DFT results

Q: What does r²SCAN give for the barium palladium gallium germanide Ba<sub>2</sub>PdGa<sub>3</sub>Ge<sub>4</sub> (space group P-4m2)?
A: The CIELAB lightness is 78, the a* is 5, the CIELAB yellow-blue coordinate b* is 2 and the metric chroma C*<sub>ab</sub> is 5.

Task: estimate the r²SCAN result for the magnesium hafnium zirconium nitride MgHf<sub>3</sub>Zr<sub>4</sub>N<sub>8</sub> (space group R-3m).
Answer: CIELAB lightness 92, a* -11, CIELAB yellow-blue coordinate b* 38 and metric chroma C*<sub>ab</sub> 39

Task: estimate the r²SCAN result for Ti<sub>4</sub>ON (space group I4<sub>1</sub>md).
Answer: CIELAB lightness 78, a* -1, CIELAB yellow-blue coordinate b* 3 and metric chroma C*<sub>ab</sub> 3

Q: What does r²SCAN give for PrCoAl<sub>4</sub> intermetallic (space group Pmma)?
A: The CIELAB lightness is 78, the a* is 1, the CIELAB yellow-blue coordinate b* is 1 and the metric chroma C*<sub>ab</sub> is 1.

Q: What does r²SCAN give for the lanthanum palladium aluminum silicide La<sub>2</sub>Pd<sub>3</sub>Al<sub>4</sub>Si (space group P-4m2)?
A: The CIELAB lightness is 80, the a* is -1, the CIELAB yellow-blue coordinate b* is 4 and the metric chroma C*<sub>ab</sub> is 4.

Task: estimate the r²SCAN result for Pd<sub>3</sub>Zn<sub>4</sub> intermetallic (space group Immm).
Answer: CIELAB lightness 82, a* 0.00, CIELAB yellow-blue coordinate b* 6 and metric chroma C*<sub>ab</sub> 6

Task: estimate the r²SCAN result for Mg<sub>5</sub>Au<sub>4</sub>Ga<sub>4</sub> intermetallic (space group I4/m).
Answer: CIELAB lightness 91, a* 0.00, CIELAB yellow-blue coordinate b* 1 and metric chroma C*<sub>ab</sub> 1

Task: estimate the r²SCAN result for YNb<sub>2</sub>Ru<sub>2</sub> intermetallic (space group I4/mmm).
Answer: CIELAB lightness 75, a* 3, CIELAB yellow-blue coordinate b* -2 and metric chroma C*<sub>ab</sub> 4

Q: What does r²SCAN give for Ba<sub>3</sub>Ag<sub>3</sub>In<sub>8</sub> intermetallic (space group Immm)?
A: The CIELAB lightness is 81, the a* is 3, the CIELAB yellow-blue coordinate b* is -5 and the metric chroma C*<sub>ab</sub> is 6.

Q: What does r²SCAN give for the yttrium gallium germanide Y<sub>3</sub>Ga<sub>4</sub>Ge<sub>2</sub> (space group C2/m)?
A: The CIELAB lightness is 77, the a* is 0.00, the CIELAB yellow-blue coordinate b* is 4 and the metric chroma C*<sub>ab</sub> is 4.

Task: estimate the r²SCAN result for Ru5Rh (space group Cm).
Answer: CIELAB lightness 88, a* -2, CIELAB yellow-blue coordinate b* -1 and metric chroma C*<sub>ab</sub> 2

Q: What does r2SCAN+rVV10 give for Mg<sub>5</sub>InBi<sub>4</sub> intermetallic (space group C2/m)?
A: The CIELAB lightness is 78, the a* is 0.00, the CIELAB yellow-blue coordinate b* is 0.00 and the metric chroma C*<sub>ab</sub> is 0.00.

Task: estimate the r2SCAN+rVV10 result for C<sub>6</sub>HN<sub>2</sub>OS<sub>4</sub> (space group Fdd2).
Answer: CIELAB lightness 56, a* 21, CIELAB yellow-blue coordinate b* 16 and metric chroma C*<sub>ab</sub> 27

Task: estimate the r²SCAN result for TmPdZn intermetallic (space group Pnma).
Answer: CIELAB lightness 80, a* 2, CIELAB yellow-blue coordinate b* 6 and metric chroma C*<sub>ab</sub> 7

Task: estimate the r²SCAN result for Ni<sub>5</sub>Ga<sub>2</sub>Al intermetallic (space group Cmmm).
Answer: CIELAB lightness 81, a* 0.00, CIELAB yellow-blue coordinate b* 11 and metric chroma C*<sub>ab</sub> 11

Task: estimate the r²SCAN result for the lanthanum nickel indium silicide La<sub>2</sub>Ni<sub>3</sub>InSi<sub>4</sub> (space group P-4m2).
Answer: CIELAB lightness 74, a* 0.00, CIELAB yellow-blue coordinate b* -1 and metric chroma C*<sub>ab</sub> 1

Q: What does r²SCAN give for Ca3Ag2In (space group Cmmm)?
A: The CIELAB lightness is 78, the a* is 12, the CIELAB yellow-blue coordinate b* is 10 and the metric chroma C*<sub>ab</sub> is 16.

Q: What does r²SCAN give for DyNi2B2 (space group C2/c)?
A: The CIELAB lightness is 76, the a* is -3, the CIELAB yellow-blue coordinate b* is 6 and the metric chroma C*<sub>ab</sub> is 6.

Q: What does r²SCAN give for Ca3AgGa (space group Cmcm)?
A: The CIELAB lightness is 82, the a* is 3, the CIELAB yellow-blue coordinate b* is 20 and the metric chroma C*<sub>ab</sub> is 20.

Q: What does r²SCAN give for NbRhIrIn (space group I-4m2)?
A: The CIELAB lightness is 78, the a* is 0.00, the CIELAB yellow-blue coordinate b* is -3 and the metric chroma C*<sub>ab</sub> is 3.

Q: What does r²SCAN give for CmSi<sub>2</sub> (space group I4<sub>1</sub>/amd)?
A: The CIELAB lightness is 79, the a* is 3, the CIELAB yellow-blue coordinate b* is 5 and the metric chroma C*<sub>ab</sub> is 6.

Q: What does r²SCAN give for La8Ga2Si (space group C2/m)?
A: The CIELAB lightness is 83, the a* is -1, the CIELAB yellow-blue coordinate b* is 1 and the metric chroma C*<sub>ab</sub> is 1.

Task: estimate the r²SCAN result for the magnesium hafnium zirconium nitride MgHfZr<sub>2</sub>N<sub>4</sub> (space group P2/m).
Answer: CIELAB lightness 73, a* 6, CIELAB yellow-blue coordinate b* 64 and metric chroma C*<sub>ab</sub> 64

Task: estimate the r²SCAN result for LaRhAg intermetallic (space group Pmma).
Answer: CIELAB lightness 78, a* -1, CIELAB yellow-blue coordinate b* 5 and metric chroma C*<sub>ab</sub> 5

Task: estimate the r²SCAN result for Sc2RuGaC (space group P4/mmm).
Answer: CIELAB lightness 75, a* 6, CIELAB yellow-blue coordinate b* -1 and metric chroma C*<sub>ab</sub> 7

Task: estimate the r2SCAN+rVV10 result for Y3GaTe2 (space group Immm).
Answer: CIELAB lightness 65, a* 3, CIELAB yellow-blue coordinate b* 0.00 and metric chroma C*<sub>ab</sub> 3

Task: estimate the r²SCAN result for Zr<sub>4</sub>SbAsP<sub>2</sub> (space group P-6m2).
Answer: CIELAB lightness 74, a* -1, CIELAB yellow-blue coordinate b* 2 and metric chroma C*<sub>ab</sub> 2

Q: What does r2SCAN+rVV10 give for the manganese selenide MnSe<sub>2</sub> (space group Cmce)?
A: The CIELAB lightness is 71, the a* is 2, the CIELAB yellow-blue coordinate b* is -3 and the metric chroma C*<sub>ab</sub> is 4.

Task: estimate the r²SCAN result for Ti<sub>4</sub>Ru<sub>5</sub>Ga intermetallic (space group P4/mmm).
Answer: CIELAB lightness 81, a* -1, CIELAB yellow-blue coordinate b* -2 and metric chroma C*<sub>ab</sub> 2

Task: estimate the r²SCAN result for LaYIr2Al (space group Imm2).
Answer: CIELAB lightness 72, a* 6, CIELAB yellow-blue coordinate b* 0.00 and metric chroma C*<sub>ab</sub> 6

Q: What does r²SCAN give for Y3GeSe2 (space group P-3m1)?
A: The CIELAB lightness is 64, the a* is 0.00, the CIELAB yellow-blue coordinate b* is 2 and the metric chroma C*<sub>ab</sub> is 2.

Task: estimate the r²SCAN result for MgRuGa intermetallic (space group Pmmm).
Answer: CIELAB lightness 72, a* 1, CIELAB yellow-blue coordinate b* 12 and metric chroma C*<sub>ab</sub> 12